First-principles data

HSE run on HfTi2Ge2 in No. 127, (1 0 1) face, 12.2-Å-thick slab finished: work function φ = 3.8 eV
optPBE-vdW run on Zr3AlN in No. 63, Ta-for-Zr substitution (TaZr) (14-fold site), substituted fraction x = 1/18 finished: electronic density of states near the Fermi level (within about 0.4 eV) = 0.629 states/eV per atom
GGA-PBEsol run on CoSn4 in No. 125 finished: electronic density of states near the Fermi level (within about 0.2 eV) = 0.371 states/eV per atom
r2SCAN+rVV10 run on HfTiNi8 in No. 83 finished: E_form = -0.3 eV/atom
HISS run on Eu2PI in R-3m finished: largest local spin magnetic moment μ_spin = 6.922 μB
GGA-PBEsol run on BaNiO2, (100) slab, around 14 angstroms thick, outermost oxygen swapped out for sulfur finished: magnetization M = 0.0 Bohr magnetons per atom
HSE run on Pt5Pd3 in No. 166, neutral Pt vacancy (VPt) (site 1 of 3), 32-atom simulation cell, Pd-rich chemical potentials (remark: doubtful: it includes the strain energy of another functional's geometry) finished: defect formation enthalpy ΔHf = 1.2 eV
PET-OMat-S (machine-learned potential) run on WRh3 in No. 194, Pd-for-W substitution (PdW), substituted fraction x = 1/6 finished: substitution energy E_sub = 1.5 eV